compound  symmetry  system  method  theoretical E$_g$^dir [eV]
WMo3S8  Cm  +2% uniaxial strain along [010]  DFT-LDA  1.199
LaYAl$_2$O$_6$  R32  +1% strain along [0001], no Poisson relaxation  DFT (PBE)  4.659
ordered GaTe$_{0.5}$Se$_{0.5}$  -  free-standing 2D crystal  WC  1.156
germanium nitride  I-43d  at a pressure of 2 GPa  PBE0@PBE  4.228